Computed values

| compound | case | theory | remark | out-of-plane polarization ratio P_mid-film/P_bulk [%] |
|---|---|---|---|---|
| shorted FeCAP made of (001)-oriented Pca21 Hf₀.₅Zr₀.₅O₂ and (111)-oriented, titanium-terminated TiN electrodes | 8 cation planes thick, ordered alloy, rock-salt TiN strained to the film, abrupt single-domain model, polarization relative to cubic fluorite, Al in place of the metal of the electrode's first plane at the top interface, polarized toward the top interface | r²SCAN+rVV10 | not checked against measurements; the film became distorted at an interface | 89 |
| t-PbTiO₃(001) (space group P4mm) between Ru-terminated RuAl(001) electrodes in short circuit | 16 cation layers, TiO₂ below, PbO above, CsCl-type RuAl lattice-matched to the film, abrupt interfaces, monodomain, polarization oriented away from the top interface | r²SCAN+rVV10 | not checked against measurements; the electrode is strained by up to 8.0%; carriers spilled into the film in r2SCAN+rVV10, so barriers and fields reflect a pinned band edge, not the interface | 91 |
| a shorted capacitor of polar (Pca21) HfO2 (001) between W(110) electrodes | 8 cation planes thick, bcc W strained to fit the film, abrupt single-domain model, polarization counted from cubic fluorite, with 1/2 O added and 1/2 H added for each outermost cation at its top interface, polarized toward the top interface | r²SCAN+rVV10 | not checked against measurements | 103 |
| a shorted capacitor of tetragonal (P4mm) KNbO3 (001) between Pt(001) electrodes | 16 cation planes thick, ending in NbO2 below and KO above, fcc Pt strained to fit the film, abrupt single-domain model, polarized toward the top interface | r²SCAN+rVV10 | not checked against measurements; a band edge is near the Fermi level in r2SCAN+rVV10, so carriers may spill into the film | 99 |
| parallel-plate capacitor of wurtzite-type Ga₀.₆₇Sc₀.₃₃N(0001) with both Mo(110) plates grounded | 8 cation planes thick, ordered alloy with zigzag chains of the minority cation, bcc Mo strained to the film, single domain | r²SCAN+rVV10 | not checked against measurements; the electrode is strained by up to 5.2%; an interface reacted | 101 |
| Pt(111)/Pca2_1-Hf₀.₅Zr₀.₅O₂(111)/Pt(111) junction in short circuit | 6 cation planes thick, ordered alloy, fcc Pt strained to fit the film, abrupt single-domain model, polarization counted from cubic fluorite, with 1 O added for each outermost cation at its top interface, polarized away from the top interface | r²SCAN+rVV10 | not checked against measurements; an electrode reconstructed | 77 |
| shorted FeCAP made of (001)-oriented Pca21 HfO₂ and (111)-oriented, titanium-terminated TiN electrodes | 8 cation planes thick, rock-salt TiN strained to fit the film, abrupt single-domain model, polarization counted from cubic fluorite, with 1 O removed for each outermost cation at its top interface, polarized toward the top interface | r²SCAN+rVV10 | not checked against measurements | 87 |
| wurtzite-phase Al₀.₆₇Sc₀.₃₃N (0001) layer between two grounded Ti-terminated TiN (111) contacts | 8 cation planes thick, ordered alloy with zigzag chains of the rarer cation, rock-salt TiN strained to fit the film, abrupt single-domain model, with Hf in place of all the outermost cations at its top interface, polarized away from the top interface | r²SCAN+rVV10 | not checked against measurements; the electrode is strained by up to 5.6% | 106 |
| Ru/o-HfO₂/Ru stack in short circuit ((111)-oriented Pca2_1 film, (0001)-oriented metal) | 6 cation planes thick, hcp Ru strained to fit the film, abrupt single-domain model, polarization counted from cubic fluorite, with 1/2 H added for each outermost cation at its top interface, polarized away from the top interface | r²SCAN+rVV10 | not checked against measurements | 103 |
| a shorted capacitor of wurtzite Zn0.67Mg0.33O (0001) between Al-ended NiAl(001) electrodes | 8 cation planes thick, ordered alloy with zigzag chains of the rarer cation, CsCl-type NiAl strained to fit the film, single domain | r²SCAN+rVV10 | not checked against measurements; an interface reacted; carriers spilled into the film in r2SCAN+rVV10, so barriers and fields reflect a pinned band edge, not the interface | 101 |